Calculated properties

r2SCAN+rVV10 predicts that MgAuZn in Cmcm has a density of 9.19 g/cm³, an energy above competing phases of -5 meV/atom, a cohesive energy of 2.84 eV/atom and a states at Fermi level of 0.29 per eV per atom. r²SCAN gives Tm2Rh3Ge5 in C2/c a density of 9.63 g/cm³, an energy above competing phases of 21 meV/atom and a states at Fermi level of 0.41 per eV per atom. r²SCAN gives SrNb8O14 in Pbam a density of 6.19 g/cm³, an energy above competing phases of -29 meV/atom and a cohesive energy of 6.81 eV/atom. r²SCAN predicts that CdSnO3 in Pnma has a density of 7.65 g/cm³, an energy above competing phases of 9 meV/atom and a cohesive energy of 4.21 eV/atom. In the lab, it shows a density of 7.615 g/cm³ (perovskite type, X-ray cell volume). B3LYP predicts that Si28C3P in I-43m has a density of 2.42 g/cm³ and an energy above competing phases of 226 meV/atom. r2SCAN+rVV10 predicts that chalcopyrite ZnGeSb2 in I-42d has a density of 5.65 g/cm³, an energy above competing phases of 15 meV/atom and a cohesive energy of 2.86 eV/atom. r2SCAN+rVV10 predicts that Ti4SnO10 in P-1 has a density of 4.87 g/cm³, an energy above competing phases of 26 meV/atom and a cohesive energy of 6.51 eV/atom. r²SCAN gives Mo54N in P-4m2 (spin-unpolarized) a density of 10.10 g/cm³, a cohesive energy of 5.59 eV/atom and a states at Fermi level of 0.576 per eV per atom. r²SCAN gives Hf2TaC2 in C2/c a density of 13.08 g/cm³, an energy above competing phases of 79 meV/atom, a cohesive energy of 8.01 eV/atom and a states at Fermi level of 0.32 per eV per atom. r2SCAN+rVV10 predicts that ordered Mg0.25Hg0.75S in P-43m has a density of 6.32 g/cm³, an energy above competing phases of 54 meV/atom and a cohesive energy of 2.58 eV/atom. GGA-PBEsol gives Zr26FeP27 in Fm-3m a density of 5.64 g/cm³, an energy above competing phases of 83 meV/atom and a states at Fermi level of 0.47 per eV per atom. r2SCAN+rVV10 gives Y2CuGe3 in Fmmm a density of 6.48 g/cm³, an energy above competing phases of 15 meV/atom, a cohesive energy of 4.92 eV/atom and a states at Fermi level of 0.26 per eV per atom. r²SCAN gives Mg8Cu16H in Cm (spin-unpolarized) a density of 5.92 g/cm³, a cohesive energy of 3.24 eV/atom and a states at Fermi level of 0.352 per eV per atom. r²SCAN predicts that TlCrTe2 in P-3m1 has a density of 7.30 g/cm³, an energy above competing phases of -17 meV/atom, a cohesive energy of 2.97 eV/atom and a states at Fermi level of 0.23 per eV per atom. r²SCAN predicts that Ta2WRu in Fm-3m has a density of 16.56 g/cm³, an energy above competing phases of -17 meV/atom, a cohesive energy of 7.87 eV/atom and a states at Fermi level of 0.25 per eV per atom. r2SCAN+rVV10 predicts that CsSb in P212121 has a density of 4.57 g/cm³, an energy above competing phases of -36 meV/atom and a cohesive energy of 2.41 eV/atom. Measurements on CsSb (P212121) find a density of 4.58 g/cm³ (X-ray).